We ran r²SCAN+rVV10 on an unsupported (100) nanosheet comprising 6 cationic layers of antipolar Pbca-ZrO2 (indexed on a 10.1 × 5.3 × 5.1 Å cell, in-plane lattice relaxed, with areas as cut, bare) (remark: not checked against measurements; the k-mesh can miss a band edge) and found that its average ionization potential of the two surfaces is 7.45 eV, its electron affinity averaged over both surfaces is 3.39 eV and its calculated band gap (counting any surface states) is 4.06 eV.
When the gas-phase dissociation tBuOH → tBu + OH (parent molecule: tert-butanol) is calculated with CCSD(T)//ωB97X-D3(BJ) (remark: not checked against measurements), the 0 K bond dissociation energy is 4.08 eV.
We ran DFT-r2SCAN on an O atom (bonded to 4 Zn; to 1 Ga and 3 Zn without the defect; 2.60 Å from the defect) at an O vacancy (charge +2; the missing O was bonded to 1 Ga and 3 Zn; nearest metals Zn at 2.2 Å, Zn at 2.4 Å, Ga at 2.4 Å, Zn at 2.6 Å and Ga at 3.1 Å) in amorphous oxide with a metal composition of In:Ga:Zn = 1:1:4 (remark: such values missed their lab check; a learned potential made the glass; the sign means little, as η is near 1) and found that its ¹⁷O quadrupole coupling constant (C_Q) is -1.90 MHz and its asymmetry ηQ of the quadrupole coupling tensor is 0.95.
When polar o-HfO2 co-doped on the cation sublattice with Lu (6.25%) and Nb (6.25%) (stress-free, one quasi-random Hf28Lu2Nb2O64 cell, single domain, axis 1 the long one and 3 along the polarization as counted from fluorite) is calculated with DFT-r2SCAN (remark: not checked against measurements), the second-order elastic constant C44 is 93 GPa, the second-order elastic constant C55 is 89 GPa and the second-order elastic constant C66 is 132 GPa.
We ran r²SCAN+rVV10 on the reaction HfI4 → HfI3* + I* at a full inhibitor layer of acetic acid (bound by AcOH → C2H3O2* + ½ H2; 7.6 per nm²) on bare Ru(0001) (1.57 nm² cell) (remark: not checked against measurements; the inhibitors move aside, over an unknown barrier) and found that its ΔE_rxn (separated reactants → adsorbed products) is -1.26 eV.
We ran B3LYP-D4/C-PCM with no outer waters on the uncharged aqueous species [Cu(SO4)(H2O)5] (octahedral, doublet, ligand bound by 1 sulfuryl O; ligand, in any protonation state: sulfate) and found that its O–H bond length of the H with the most positive partial charge is 0.972 Å, its ZPE is 367.9 kJ/mol and its ligancy of Cu is 6.
When an interstitial H2 molecule in amorphous In-Ga oxide (In:Ga = 1:1) (mean over sites beside voids) is calculated with DFT-HSE06 (remark: a learned potential made the glass; not checked against measurements), the lowest single-hop Ea (H2 → metal–H + OH, q = 0) is 0.53 eV and the lowest single-hop migration barrier of H2 in charge state 0 is 0.93 eV.
When the band of the wag of NH2 bonded to Hf and Si (the lower in wavenumber of 2 such; one mode per cell) at the reacting site after the step N-HfCl3* + NH3 → N-HfCl2(NH2)* + HCl (earlier: HfCl4 binds at N-H and loses Cl as HCl) on β-Si3N4(0001) with surface densities of 6.0 nm⁻² for NH2 and 6.0 nm⁻² for NH (1.5 nm² cell) is calculated with DFT-PBEsol (remark: not checked against measurements; the product may have lower forms; rough, from few k-points), the total in-plane IR intensity per cell (both components added) is 260 km/mol.
We ran r²SCAN + Landauer transport on Mn at the Σ7 (321)[-111] symmetric tilt grain boundary in fcc Ir (substituting for Ir, 1.21 solute atoms per nm²) (remark: this method missed its lab check on pure metals' clean boundaries; what a magnetic solute adds depends strongly on the functional; may not be converged) and found that its AR_↑ is 1.60 fΩ m² and its RA_↓ is 1.62 fΩ m².
We ran r²SCAN+rVV10 on the reaction Cl* + BuSH → SBu* + HCl (BuSH = butanethiol) on Cu(100), with half a layer of Cl in fourfold hollows (c(2×2)) (1.01 nm² cell) (remark: not checked against measurements) and found that its ΔE_rxn (separated reactants → adsorbed products) is 0.03 eV, its reaction energy between isolated reactants and isolated products is 0.33 eV, its overall energy change from isolated reactants to isolated products (with annealing of the surface) is 0.20 eV and its reaction energy for desorption of the gaseous product is 0.29 eV.
We ran DFT-HSE06 on hydrogen interstitial (H_i) in a-In-Ga-Zn-O with In:Ga:Zn = 1:2:1 (171-atom sample no. 5, Fermi level at the conduction band minimum, against ½H2) (remark: a learned potential made the glass; not checked against measurements) and found that its E_form (q = +1, most stable site) is -0.61 eV and its energy of formation at the most favourable site (charge -1, only the hydride included at -1) is 0.09 eV.
We ran ωB97X-D3(BJ) on gaseous LaCl3(SMe2)⁻ (doublet, anion of: trichloro(dimethyl sulfide)lanthanum) and found that its zero-point energy is 2.185 eV.
We ran ωB97X-D3(BJ) on gaseous Zr(CF3)Cl3⁻ (doublet, anion of: trichloro(trifluoromethyl)zirconium) and found that its d(Zr–C) is 2.330 Å, its smallest zirconium–chlorine internuclear separation (central atom to ligand) is 2.410 Å, its center-to-ligand d_max(Zr–Cl) is 2.420 Å, its smallest angle between Zr–C and Zr–Cl bonds at the same Zr atom is 96 °, its largest angle subtended at Zr by C and Cl is 122 ° and its smallest ∠(Cl–Zr–Cl) is 107 °.
We ran r²SCAN+rVV10 on wurtzite-structure Ga0.75Sc0.25N with 2.08% of its cation sites occupied by Y (stress-free, one quasi-random Ga35Sc12YN48 cell) (remark: not checked against measurements) and found that its vL along c at constant D is 7.26 km/s.
We ran DFT-r2SCAN on an O atom (bonded to 1 In, 1 Ga and 2 Zn; 3.77 Å from the defect) at interstitial H (charge +1; as a hydroxyl; nearest metals Zn at 2.3 Å, Zn at 2.4 Å, Zn at 2.4 Å, In at 2.5 Å and Ga at 3.0 Å) in amorphous oxide with a metal composition of In:Ga:Zn = 4:2:3 (remark: such values missed their lab check; a learned potential made the glass) and found that its ¹⁷O quadrupole coupling constant (C_Q) is -2.23 MHz and its asymmetry ηQ of the quadrupole coupling tensor is 0.75.
We ran LAK on r²SCAN geometries on Si-doped GaN (P63mc, 6.25% of Ga sites substituted, 2.7×10²¹ cm⁻³) (periodic array of neutral dopants, at the undoped r2SCAN lattice, no spin-orbit coupling) (remark: the same calculation in HSE06 missed its lab check; the Fermi level is uncertain) and found that its Fermi level relative to the valence band maximum is 4.401 eV and its upward shift of the absorption onset energy is 2.017 eV.
We ran PBE0-D3(BJ)//ωB97X-D3(BJ) on the gas-phase dissociative electron attachment e⁻ + C4F10 → n-C3F7 + CF3⁻ (parent molecule: decafluorobutane) (remark: not checked against measurements) and found that its thermodynamic threshold energy at 0 K is 2.08 eV.
We ran PBEsol + Boltzmann transport on Al-terminated CsCl-type NiAl(100) with one adsorbed Al atom per cell (131 Å² surface cell) (remark: the same calculation in r2SCAN missed its lab check on pure metals) and found that its complement of the specularity parameter, 1 - p (0 for specular scattering) is 0.251, its surface-scattering contribution to the resistivity–thickness product per surface, thick-film limit is 2.88 μΩ cm nm, its defect cross-section for diffuse scattering is 30.0 Å² and its surface-defect resistivity increase times thickness, referred to the clean surface, per 1 nm⁻² of defects is 3.43 μΩ cm nm.
When the dissociation of adsorbed SiH4 into adsorbed SiH3 and H on the Si-terminated C54-TiSi2(111) surface precovered with 4.4 CH3CH(CH3)O/nm² (1.36 nm² cell) is calculated with harmonic transition-state theory on rev-vdW-DF2 (remark: this method missed its lab check on clean surfaces' barriers; the layer has a lower arrangement that the search missed; the surface itself rearranges; counts from the reactant's rearranged layer; the top may be too high, as its layer is in a higher form than the reactant's; the search may have missed a lower arrangement of the layer), the log10(reaction probability per collision from the gas) at 300 °C, site blocking by the layer ignored is -7.9.
We ran ωB97M-V//ωB97X-D3(BJ) on the gas-phase dissociative ionization e⁻ + CuH(acac) → Cu(acac)⁺ + H + 2 e⁻ (acac: acetylacetonato) (remark: not checked against measurements) and found that its thermodynamic threshold energy at 0 K is 9.60 eV.
We ran HSE06 on r²SCAN geometries on an In atom (neighbours O at 2.12, 2.12, 2.16, 2.24, 2.27 and 2.38 Å; nearest metal In at 3.18 Å; 6.56 Å from the defect) at an O vacancy holding one H (charge 0; as H on metal; the missing O was bonded to 2 In and 1 Ga; nearest metals Ga at 1.9 Å, In at 2.2 Å, In at 2.3 Å, In at 3.4 Å and In at 3.5 Å) in amorphous In-Ga-O with In:Ga = 2:1 (remark: not checked against measurements; a learned potential made the glass; this method's Ga and In couplings were 30 to 70% too small in two measured radicals; the isotropic part lacks core polarization; this form is never the stable one in HSE06) and found that its isotropic hyperfine parameter a for In-115 is 64.4 MHz, its A_min(¹¹⁵In) (hyperfine principal value of smallest magnitude) is 62.5 MHz, its ¹¹⁵In hyperfine coupling tensor principal component (intermediate in magnitude) is 62.6 MHz and its A_max(¹¹⁵In) (hyperfine principal value of largest magnitude) is 68.1 MHz.
We ran HSE06 ΔSCF on r²SCAN+rVV10 geometries on an Al atom (in C2H7AlN; bonded to N and C, and to 2 N of the surface) of the adsorbed product of the step N-AlEt2* + NH3 → N-AlEt(NH2)* + C2H6 (earlier: AlEt3 monomer binds at N-H and loses Et as C2H6) on AlN (10-10) face with all top aluminum sites singly occupied by NH2 and all top nitrogen sites singly occupied by hydrogen (coverage 1.08 per nm²) (remark: not checked against measurements; the product may have lower forms) and found that its Al 2p3/2 core-electron binding energy shift (ΔCEBE) from Al attached to 3 C in gaseous Al(C2H5)3 is -1.70 eV.
When heavily phosphorus-doped 3C-SiC (F-43m) with 1.56% carbon-site substitution (7.6×10²⁰ cm⁻³) (periodic array of neutral dopants, at the undoped r2SCAN lattice, no spin-orbit coupling) is calculated with TASK on r²SCAN geometries (remark: the same calculation in HSE06 missed its lab check), the Fermi level relative to the valence band maximum is 2.346 eV, the optical effective mass of the conduction electrons is 0.321 m_0 and the Drude plasma frequency is 1.80 eV.
We ran DFT-PBEsol on monoclinic Hf0.5Zr0.5O2, space group P21/c, doped with lanthanum (18.8% of cation sites) and containing 4.69% compensating oxygen vacancies (stress-free, one quasi-random Hf13Zr13La6O61 cell) (remark: not checked against measurements; the monoclinic phase is strongly distorted) and found that its mean electronic dielectric constant is 4.97.
When Fe(C4H6)⁻ formation from gaseous Fe(C4H6)(CO) by electron-induced dipolar dissociation with loss of CO⁺ (ligand: butadiene) is calculated with PBE0-D3(BJ)//ωB97X-D3(BJ) (remark: not checked against measurements; a ground state's spin is unsure), the thermodynamic threshold energy at 0 K is 15.15 eV.
When vacancy-mediated migration of Al in RuTi (Pm-3m) (on Ti's site, paired with a vacancy of Ti) is calculated with optB86b-vdW on r²SCAN geometries (remark: not checked against measurements), the impurity–vacancy binding energy (positive if attractive) is -0.19 eV.
When the gas-phase dissociation ZrCl4(PMe3) → ZrCl3(PMe3) + Cl is calculated with B2GP-PLYP-D3(BJ)//ωB97X-D3(BJ) (remark: not checked against measurements), the 0 K bond dissociation energy is 4.76 eV.
We ran DFT-HSE06 on lithium- and titanium-codoped wurtzite GaN, with 4.17% and 8.33% of cation sites occupied, respectively (stress-free, one quasi-random Ga42Ti4Li2N48 cell) (remark: the same calculation in r2SCAN+rVV10 missed its lab check) and found that its in-plane optical dielectric constant (perpendicular to c) is 5.29 and its high-frequency dielectric constant parallel to the c axis is 5.45.
We ran RPBE-D3(0) on r²SCAN+rVV10 geometries on one H2 molecule on free-standing monolayer h-BN with a divacancy (remark: r2SCAN+rVV10 missed its lab check on the few such cases measured; bonds of the sheet break open; one such state, which may not be the lowest) and found that its energy relative to the free gas (dissociated and chemisorbed) is -3.45 eV.
When F2 on Si(100)-(2×1) with each dimer atom capped by a single F (coverage 0.85 per nm², intact) is calculated with ωB97M-V//r²SCAN+rVV10 (remark: not checked against measurements; at best metastable, as a reacted form is lower in r2SCAN+rVV10), the adsorption energy E_ads (negative = exothermic) is -0.13 eV.
When TiO2 in the rutile structure with Zn on 1 of the Ti sites and 1 O site left vacant in 12 formula units (lowest arrangement found, stress-free, space group Pm, the ideal rutile cell's axes a ≤ b) is calculated with DFT (LDA) (remark: the same calculation in r2SCAN+rVV10 missed its lab check; the cell is polar, so this may be a frozen ferroelectric's response; undoped rutile TiO2 comes out much too soft), the soft-mode frequency (E ∥ a) is 76 1/cm, the soft-mode wavenumber along b is 76 1/cm, the soft-mode frequency along the c axis is 36 1/cm, the relative contribution of the soft mode to the lattice dielectric constant along a is 0.21, the ratio of the soft-mode dielectric strength to the ionic permittivity along b is 0.21 and the proportion of the ionic dielectric response along c arising from the soft phonon is 0.32.
We ran LAK on r²SCAN geometries on an O atom (bonded to 3 Ga; 2.32 Å from the defect) at an O vacancy holding one H (charge -1; as H on metal; the missing O was bonded to 4 Ga; nearest metals Ga at 1.2 Å, Ga at 1.5 Å, Ga at 3.2 Å, Ga at 3.4 Å and Ga at 3.4 Å) in non-crystalline Ga2O3 (remark: such values missed their lab check; a learned potential made the glass; metals trap two of the electrons, and in HSE06 such forms are almost never as stable as charge +1) and found that its ¹⁷O quadrupole coupling constant (C_Q) is 2.19 MHz.